Compound & Symmetry & System & Method & net magnetization [μB per atom] \\
\hline
tetragonal CaMnSn intermetallic & P4/nmm & - & PBEsol+SOC & 0.0 \\
hexagonal iron gallium antimonide (Fe$_3$GaSb$_2$) & P6/mmm & - & DFT (LDA) & 0.0 \\
monoclinic vanadium tungsten sulfide (VW$_2$S$_4$) & C2/m & - & WC & 0.4 \\
Zn3CoN & P4/mmm & +2% uniaxial strain along [001] & DFT (LDA) & 0.1 \\